{"formula": "the reaction Si3H8* → SiH3SiHSiH3* + H* on Ni/Si-terminated NiSi(111) precovered with 8.6 CO per nm²", "case": "1.16 nm² cell", "xc": "RPBE//rev-vdW-DF2", "remark": "the surface itself rearranges; the layer rearranges into a higher form than its reference, and a lower one may exist; the barrier may be too high, as the path starts above the reactants' lowest state", "reverse activation barrier from the separately adsorbed products [eV]": 1.91}